Calculated properties

| Compound | Case | Theory | Remark | Binding energy Eb (> 0 if bound) with respect to the H interstitial 6.5 Å deep in Si, for EF at the Si VBM [eV] | Eb (relative to H_i at 6.5 Å depth in Si, EF = EV + Eg/2 of Si, positive if bound) [eV] | Binding energy EB in the n-type limit (EF at the Si CBM, reference: H interstitial 6.5 Å into the Si, positive means bound) [eV] |
|---|---|---|---|---|---|---|
| a Si dangling bond (backed by two Si and one O) with added H near the interface of Al2O3/SiO2 on Si(001) | 0.6 Å into the Si from interface 1, the upper (001) face of Si against SiO2 | HSE06 | one site in one model; a lower structure may be missing; this method missed its lab check | 2.01 | 2.78 | 2.59 |